Simulation summary

Task: estimate the DFT-r2SCAN result for In solute in TiSi2 (Fddd, orthorhombic) (element-rich limits at μi = μi(pure element) or where a vacancy formation energy reaches zero, other compounds neglected) (remark: not checked against measurements).
Answer: activation energy for interstitial diffusion at equilibrium under Ti-rich conditions, referenced to the most stable site 4.45 eV and activation energy for interstitial diffusion at equilibrium under Si-rich conditions, referenced to the most stable site 3.66 eV

Q: What does r²SCAN+rVV10 give for a free-standing (10-10) film of 7 cation layers cut from wurtzite (P63mc) AlN (bare) (remark: this method missed its lab check)?
A: The (d_1,2 − d_bulk)/d_bulk for cation planes numbered from the surface (mean over both sides of the slab) is -2.7 %, the (d_2,3 − d_bulk)/d_bulk for cation planes numbered from the surface (mean over both sides of the slab) is -0.4 % and the (d_3,4 − d_bulk)/d_bulk for cation planes numbered from the surface (mean over both sides of the slab) is -0.1 %.

Q: What does r²SCAN-D4//ωB97X-D3(BJ) give for the gas-phase dissociative ionization e⁻ + BH2Et → BHEt⁺ + H + 2 e⁻ (remark: not checked against measurements)?
A: The 0 K thermochemical threshold energy is 11.21 eV.

Q: What does r²SCAN+rVV10 give for the etch step (*Si)2SiF2 + HF(g) + HF(g) → (*Si)SiF3 + *SiH + HF(g) (HF breaking the Si-Si back bond, with a second HF as the proton's relay; once the site has reacted with 1 HF) on Si(111) covered by 1 ML H (one per top Si atom) (1.15 nm² supercell) (remark: not checked against measurements)?
A: The ΔEco-ads of the two molecules prior to reaction (negative means binding) is -0.75 eV, the reaction energy from the separated reactants to the separated products is -1.24 eV, the reaction energy before product desorption, relative to the separated reactants is -1.49 eV and the energy change on desorption of the gaseous product is 0.25 eV.

Task: estimate the r²SCAN+rVV10 result for a shorted capacitor of tetragonal (P4mm) KNbO3 (001) between Ag(001) electrodes (16 cation planes thick, ending in NbO2 below and KO above, fcc Ag strained to fit the film, abrupt single-domain model, polarized toward the top interface, reached by spontaneous reversal from the opposite polarity) (remark: not checked against measurements).
Answer: out-of-plane strain ε33 at the film's midplane (reference: bulk at the same in-plane lattice) 0.9 % and mean cation–anion relative polar displacement along the plane normal in the bulk 0.14 Å

Task: estimate the r²SCAN ΔSCF result for a Ga atom (with a share of the trapped electrons; neighbours O at 1.86, 1.88 and 1.97 Å; nearest metal Zn at 2.32 Å; 2.62 Å from the defect) at an O vacancy holding one H (charge -1; as H on metal; the missing O was bonded to 1 Ga and 2 Zn; nearest metals Zn at 1.9 Å, Ga at 2.0 Å, Zn at 2.1 Å, Ga at 2.6 Å and Zn at 2.9 Å) in InGaZnO4 with an amorphous structure (remark: not checked against measurements; a learned potential made the glass; metals trap two of the electrons, and in HSE06 such forms are almost never as stable as charge +1; includes a lasting rearrangement of the glass; without the cell's charged background, about 0.2 eV higher per unit of positive charge).
Answer: gallium 2p core-level binding energy minus its mean value in the film without defects -0.42 eV

Q: What does PBEsol ΔSCF on r²SCAN+rVV10 geometries give for a Si atom (in HI2Si; bonded to H and 2 I, and to O of the surface) of reacted SiH2I2 (split into HI2Si (on O) and H (on Si)) on dried amorphous SiO2, with strained, exposed Si and 1.4 free OH per nm² (coverage 0.69 per nm²) (remark: its lab check passed, but had no case like this; one small patch, and a learned potential made the glass; the surface is metastable, as it has a lower form; other products may be lower)?
A: The Si 2p3/2 binding energy (referenced to the vacuum level of the adsorbate-free surface, calibrated to one measured line) is 107.78 eV and the silicon 2p3/2 core-electron binding energy shift (ΔCEBE) from the same level in the substrate is -0.79 eV.

Task: estimate the B3LYP-D4/C-PCM result for water-solvated Si(CH2SiH3)(OH)2-OSiH3 (dash indicates the target bond, before onset of attack).
Answer: Si–O(leaving group) distance 1.630 Å